Calculated properties

## gaseous osmium tetroxide (OsO4), Os atom (bonded to 4 O), isolated molecule
HSE06 ΔSCF on r²SCAN+rVV10 geometries results
remark: its lab check passed, but lacked some of these elements; functionals disagree widely; less sure for a transition metal in a compound
core-level Os 4f7/2 binding-energy shift (relative to Os bonded to 10 C in gaseous OsCp2): 9.71 eV